## Ti4NbN5 (space group R-3m, #166), +1.5% strain applied along the [11-20] axis
PET-MAD-S 1.6 (machine-learned potential) results
E_strain: 1.953 meV/atom
σ_uniaxial (tensile > 0): 4.361 GPa

## Ga5AlN6 (space group R3, #146), +1.6% axial strain along [0001] at fixed cross-section
PBE results
average nearest-neighbor distance: 1.949 Å
minimum first-shell distance around Al: 1.914 Å
first-shell Al bond distance (max.): 1.938 Å

## Rb2Ca2Cl5Br (space group Cmmm, #65)
PET-MAD-S 1.6+D3(BJ) (machine-learned potential) results
softest optical mode frequency at q = 0 (negative if unstable): -73.98 cm^-1

## rhombohedral barium titanate
r²SCAN results
softest optical mode frequency at q = 0 (negative if unstable): 170.3 cm^-1
average high-frequency dielectric constant: 5.253
isotropically averaged refractive index n(λ → ∞): 2.292
birefringence Δn (ne − no): -0.110
observed: BaTiO3 (P4mm): electronic permittivity = 5.8 (square of refractive index), size of the birefringence = 0.07 (single crystal); BaTiO3 (perovskite): refractive index = 2.4 (single crystal, n0)